First-principles data

Within r²SCAN+rVV10, the reaction O-SiF3* + H2O → O-SiF2(OH)* + HF (co-reactant's ligand exchange; following O-H* + SiF4 → O-SiF3* + HF; the grafted Si is bonded to one O of the surface) on α-cristobalite SiO₂(101) surface with 4.9 single silanol groups/nm² (in-plane supercell area of 1.63 nm²) (remark: this method missed its lab check on barriers; a higher saddle may lie on the way) is found to have a forward barrier from the adsorbed state of 0.75 eV, an E(TS) − E(separated reactants) of 0.00 eV, a ΔE‡_rev (adsorbed products → TS) of 0.58 eV and an overall ΔE‡ including the desorption step (greatest rise from any state to any that follows it) of 0.90 eV.